DFT results

Formula	Case	Theory	Wiberg bond order from In to the ligand's O on N	Smallest WBI between In and a coordinated water molecule	Largest In–water Wiberg bond order
triply charged cation [In(NH₂OH)(H₂O)₅]³⁺ in water	octahedral, singlet, ligand bound by 1 O on N, protonated at amine N; ligand, in any protonation state: hydroxylamine	ωB97M-V/SMD//B3LYP-D4 with no outer waters	0.47	0.29	0.32